First-principles data

Compound & System & Theory & Remark & ¹⁷O NMR quadrupolar coupling parameter C_Q [MHz] \\
\hline
amorphous In-Ga-Zn oxide (In:Ga:Zn = 1:1:2) & O atom (bonded to 1 In and 3 Zn at 1.93 to 2.13 Å), defect-free, quenched sample 1 & r²SCAN with semicore states & such values missed their lab check; a learned potential made the glass & -2.33 \\